First-principles data

Ca2MgO3 (Immm, orthorhombic) was studied in DFT (r2SCAN), where its average volume per atom equals 12.9 Å3/atom.